Q: What does DFT-r2SCAN give for tetragonal LaNiGa₂Al₄ [#123]?
A: The electrons per atom (filled shells, Ga 4s) is 1.0, the band centre from the Fermi level (filled shells, Ga 4s) is -7.25 eV, the electrons per atom (filled shells, Ga 4p) is 2.3, the band centre from the Fermi level (filled shells, Ga 4p) is -3.19 eV, the electrons per atom (filled shells, Al 3p) is 2.1 and the band centre from the Fermi level (filled shells, Al 3p) is -3.76 eV.

Task: estimate the r2SCAN+rVV10 result for monoclinic IrWTe₄ [#8].
Answer: elastic constant (C44) 46.5 GPa, elastic constant (C55) 12.7 GPa, elastic constant (C66) 18.8 GPa, elastic constant (C15) 1.4 GPa, elastic constant (C25) -3.7 GPa and elastic constant (C35) -21.7 GPa

Task: estimate the r2SCAN+rVV10 result for monoclinic Cm₂BrCl₅ [#6].
Answer: net moment 0.00 μB per formula unit

Task: estimate the DFT-r2SCAN result for hexagonal Sc₂TeSe [#187].
Answer: field gradient Vzz (Sc) -2.88 ×10²¹ V/m², field gradient's asymmetry (Sc) 0.00, quadrupole coupling size (Sc) 15.3 MHz, highest NQR line (Sc) 3.28 MHz, field gradient Vzz (Te) 6.56 ×10²¹ V/m² and field gradient's asymmetry (Te) 0.00

Q: What does DFT-HSE06 give for triclinic ZnMo₂O₄ [#2]?
A: The computed band gap is 1.06 eV.

Q: What does DFT-r2SCAN give for 193Ir Mössbauer spectroscopy of monoclinic NiRh₂Ir₈ [#12]?
A: The mean isomer shift against Ir metal is 0.30 mm/s.

Task: estimate the DFT-r2SCAN result for YGaSn2 [P4/mmm].
Answer: electrons per atom (filled shells, Sn 5s) 1.4, band centre from the Fermi level (filled shells, Sn 5s) -7.23 eV, electrons per atom (filled shells, Sn 5p) 2.5 and band centre from the Fermi level (filled shells, Sn 5p) -3.23 eV

Q: What does DFT-r2SCAN give for trigonal LaMgOsO₆ [#149]?
A: The computed whole band gap of the insulating spin is 1.89 eV.